We ran r²SCAN ΔSCF on r²SCAN+rVV10 geometries on a surface O atom (bonded to 3 Zr, and to Ti of the adsorbate; 1.0 Å below the adsorbate-free surface's top heavy atom) beside the adsorbed product of the step O-H* + Ti(NMe2)4 → O-Ti(NMe2)3* + HNMe2 on (-111)-oriented monoclinic ZrO2 after surface hydroxylation (4.5 × 10¹⁴ OH/cm² in bridging sites) (surface coverage 0.75 nm⁻²) (remark: its lab check passed, but had no case like this; the product may have lower forms) and found that its core-level O 1s binding energy (from the vacuum level of the adsorbate-free surface, calibrated to one measured line) is 534.50 eV, its core-level O 1s binding-energy shift (relative to the substrate's own line) is -0.16 eV, its initial-state part of the O 1s shift (relative to the substrate's own line) is -0.06 eV and its final-state (screening) part of the O 1s shift (relative to the substrate's own line) is -0.10 eV. When a surface O atom (bonded to Mo of the adsorbate; 0.6 Å above the adsorbate-free surface's top heavy atom) beside intact adsorbed MoF6 on hydroxylated wurtzite ZnO(0001) (5.6 bridging OH/nm²) (surface coverage 0.92 nm⁻²) is calculated with PBEsol ΔSCF on r²SCAN+rVV10 geometries (remark: its lab check passed, but had no case like this; the slab has an unscreened polarization field; partly dissociated, with a bond stretched by over 18%; the slab's own field lowers the top's lines by roughly 0.2 eV against the substrate's; a bond of the surface opens; less sure, as electrons probably drifted into a level that the hole pulls down), the core-level O 1s binding energy (from the vacuum level of the adsorbate-free surface, calibrated to one measured line) is 534.41 eV and the core-level O 1s binding-energy shift (relative to the substrate's own line) is 0.88 eV. We ran PBEsol ΔSCF on r²SCAN+rVV10 geometries on a surface O atom (bonded to Si, and to In of the adsorbate; accepting an H bond from O; 0.3 Å below the adsorbate-free surface's top heavy atom) beside the adsorbed product of the step O-H* + InMe3 → O-InMe2* + CH4 on α-quartz SiO2(10-10) with 7.6 vicinal silanols per nm² (surface coverage 0.76 nm⁻²) (remark: its lab check passed, but had no case like this; the product may have lower forms) and found that its core-level O 1s binding energy (from the vacuum level of the adsorbate-free surface, calibrated to one measured line) is 536.52 eV and its core-level O 1s binding-energy shift (relative to the substrate's own line) is -1.56 eV. We ran HSE06 ΔSCF on r²SCAN+rVV10 geometries on an O atom (bonded to H and C, and to Hf of the surface; donating an H bond to O) of intact adsorbed CF3COOH on pristine (-111) facet of m-HfO2 (surface coverage 0.76 nm⁻²) (remark: its lab check passed, but had no case like this; at best metastable, as a reacted form is lower; a bond of the surface opens) and found that its core-level O 1s binding energy (from the vacuum level of the adsorbate-free surface, calibrated to one measured line) is 538.10 eV and its core-level O 1s binding-energy shift (relative to the substrate's own line) is 2.62 eV. We ran PBEsol ΔSCF on r²SCAN geometries on an O atom (bonded to 3 Al at 1.76 to 2.01 Å; 3.5 Å from the defect's centre; 3.5 Å into the amorphous Al2O3 from the electrode's outer plane) at La on Al's site (2.4 Å into the amorphous Al2O3 from the electrode's outer plane) in a stack of sandwich of non-crystalline Al2O3 between molybdenum (110) slabs enriched in oxygen by 6.2 atoms per nm² (remark: atoms' shifts narrowly missed their lab check; one small model of the interface; the stack has a lower, rebuilt form; the oxide's binding energies are probably too high) and found that its core-level O 1s binding energy (from the Fermi level, calibrated to one measured line) is 531.90 eV. When a surface O atom (bonded to H and Si, and to Ga of the adsorbate; accepting an H bond from N, donating an H bond to N; 0.1 Å below the adsorbate-free surface's top heavy atom) beside intact adsorbed GaMe3 on β-Si3N4(0001) with 6.0 OH and 6.0 NH per nm² (coverage 0.67 per nm²) is calculated with PBEsol ΔSCF on r²SCAN+rVV10 geometries (remark: its lab check passed, but had no case like this; the surface is metastable, as it has a lower form), the core-level O 1s binding energy (from the vacuum level of the adsorbate-free surface, calibrated to one measured line) is 538.04 eV. We ran PBEsol ΔSCF on r²SCAN+rVV10 geometries on a surface O atom (bonded to H and 2 Ti; donating an H bond to S; level with the adsorbate-free surface's top heavy atom) beside the adsorbed product of the step H2S → SH* + H* (H2S dissociates at a bond to H) on bare rutile TiO2(110) (coverage 0.87 per nm²) (remark: its lab check passed, but had no case like this; the product may have lower forms) and found that its core-level O 1s binding energy (from the vacuum level of the adsorbate-free surface, calibrated to one measured line) is 536.87 eV and its core-level O 1s binding-energy shift (relative to the substrate's own line) is 0.75 eV. We ran r²SCAN ΔSCF on r²SCAN+rVV10 geometries on a surface O atom (bonded to H and 2 Al, and to B of the adsorbate; level with the adsorbate-free surface's top heavy atom) beside the adsorbed product of the step O-H* + O-BCl2* → (O)2BCl* + HCl (earlier: BCl3 binds at O-H and loses Cl as HCl) on hydroxylated α-Al2O3(0001) (15.3 bridging OH/nm²) (surface coverage 0.73 nm⁻²) (remark: its lab check passed, but had no case like this; the product may have lower forms) and found that its core-level O 1s binding energy (from the vacuum level of the adsorbate-free surface, calibrated to one measured line) is 537.06 eV, its core-level O 1s binding-energy shift (relative to the substrate's own line) is 2.82 eV, its initial-state part of the O 1s shift (relative to the substrate's own line) is 2.26 eV and its final-state (screening) part of the O 1s shift (relative to the substrate's own line) is 0.56 eV. When a surface O atom (bonded to H and 2 In; donating an H bond to O; 0.6 Å below the adsorbate-free surface's top heavy atom) beside reacted SiMe3Cl (split into C3H9Si (on O) and Cl (on In)) on hydroxylated bixbyite In2O3(111), with 3.4 bridging OH per nm² (coverage 0.56 per nm²) is calculated with HSE06 ΔSCF on r²SCAN+rVV10 geometries (remark: its lab check passed, but had no case like this; other products may be lower), the core-level O 1s binding energy (from the vacuum level of the adsorbate-free surface, calibrated to one measured line) is 534.88 eV and the core-level O 1s binding-energy shift (relative to the substrate's own line) is 1.05 eV.